compound  case  method  remark  result
amorphous In-Ga mixed oxide with a molar In-to-Ga ratio of 1:1  O atom (bonded to 2 In and 1 Ga; 3.73 Å from the defect) at interstitial H (charge -1; as a hydroxyl; nearest metals Ga at 2.5 Å, In at 2.6 Å, In at 2.8 Å, In at 2.9 Å and In at 3.0 Å)  HSE06 on r2SCAN geometries  such values missed their lab check; a learned potential made the glass; metals trap two of the electrons, and in HSE06 such forms are almost never as stable as charge +1; includes a lasting rearrangement of the glass  ¹⁷O quadrupole coupling constant (C_Q) 5.40 MHz
amorphous In-Ga mixed oxide with a molar In-to-Ga ratio of 1:5  O atom (neighbours Ga at 1.83 Å (which has 4 O), Ga at 1.90 Å (5 O), Ga at 1.98 Å (6 O); 2.98 Å from the defect) at an O vacancy holding two H (charge +1; as H2; the missing O was bonded to 3 Ga; nearest metals Ga at 2.2 Å, Ga at 2.2 Å, Ga at 2.5 Å, In at 3.5 Å and Ga at 3.7 Å)  LAK on r2SCAN geometries  not checked against measurements; a learned potential made the glass; it may ionize in a larger cell; this form is never the stable one in HSE06  contact hyperfine parameter for O-17 -50.5 MHz; ¹⁷O hyperfine tensor eigenvalue closest to zero -44.6 MHz; principal value of A(¹⁷O) with the second-largest magnitude -44.6 MHz; ¹⁷O hyperfine tensor eigenvalue of greatest magnitude -62.3 MHz
Si(111) covered by 1 ML H (one per top Si atom)  etch step (*Si)2Si(OH)2 + HF(g) → (*Si)SiF(OH)2 + *SiH (HF breaking the Si-Si back bond; once the site has reacted with 1 H2O), 1.15 nm² supercell  RPBE//r2SCAN+rVV10  not checked against measurements  adsorption energy of the unreacted molecule (negative = exothermic) -0.30 eV; reaction energy relative to the separated reactants -0.72 eV
an isolated pair of neutral C and Ru atoms  lowest electronic state found  scalar-relativistic r2SCAN  -  HOMO energy at 1 Å -3.41 eV; HOMO energy at 1.1 Å -3.39 eV; HOMO energy at 1.2 Å -3.43 eV; HOMO energy at 1.3 Å -3.50 eV; HOMO energy at 1.4 Å -3.60 eV
elementary step CH3C* → CH3* + C* on the Ru/Si-terminated (110) surface of RuSi in the CsCl structure  -  optB88-vdW//rev-vdW-DF2  not checked against measurements  energy change of the surface reaction, each species adsorbed on its own 0.89 eV
low-density amorphous InGaZnO4 (5.24 g/cm³)  Ga atom (bonded to 4 O; 3.65 Å from the defect) at interstitial H (charge -1; as H on metal; nearest metals Zn at 1.7 Å, Zn at 1.8 Å, Zn at 2.9 Å, In at 3.0 Å and Ga at 3.6 Å)  HSE06 on r2SCAN geometries  such values missed their lab check; a learned potential made the glass; usually not the lowest form at this charge; includes a lasting rearrangement of the glass  ⁷¹Ga quadrupolar coupling constant C_Q 6.1 MHz
amorphous SiO2 with 4.1 OH per nm²  band of the rock of CH2 bonded to C and N (mixed with the rock of CH3 bonded to C; rock of CH3 bonded to N; the higher in wavenumber of 2 such; 2 modes per cell) at the reacting site before the step O-H* + O-Hf(NEtMe)3* → (O)2Hf(NEtMe)2* + HNEtMe (earlier: Hf(NEtMe)4 binds at O-H and loses NEtMe as HNEtMe), 1.5 nm² cell  r2SCAN+rVV10  one small patch, and a learned potential made the glass  contribution of the assigned motion to the band 27 %
substitutional Fe on the W site with an adjacent H adatom in freestanding single-layer 2H-WSe2  -  r2SCAN+rVV10  the same atoms are lower as another defect; not checked against measurements  binding energy (neutral pair from neutral constituents, > 0 is attractive) 1.62 eV